First-principles data

[DFT-HSE06] Sr₂N₂F in #15: computed band gap = 0.83 eV
[DFT-HSE06] RhSeBr in #11: computed band gap = 1.73 eV
[r²SCAN+rVV10] GaTl₂K₃Br₆ in #12: computed band gap = 3.43 eV
[DFT-r2SCAN] LiZr5P6 in C2/m: computed band gap = 0.00 eV
[r²SCAN+rVV10] GaCd₂AgSe₄ in #8: computed band gap = 0.12 eV; vs measured: GaCd2AgSe4 (phase not stated): band gap = 1.7 eV (293 K, approximate value)
[DFT-HSE06] BiHgSr₂As in #11: computed band gap = 0.00 eV
[r²SCAN+rVV10] CsAgCl4 in C2/c: computed band gap = 1.22 eV
[DFT-HSE06] Pu₃ScTl₃S₈ in #166: computed band gap = 0.00 eV
[DFT-HSE06] Na2GaPuBr6 in R3: computed band gap = 2.84 eV
[DFT-r2SCAN] KLuSe₂O₈ in #148: computed band gap = 4.69 eV
[DFT-HSE06] Ni₇Sr₉O₂₁ in #167: computed band gap = 2.66 eV
[DFT-HSE06] CuAu-ordered AlInAs₂ in #115: computed band gap = 1.53 eV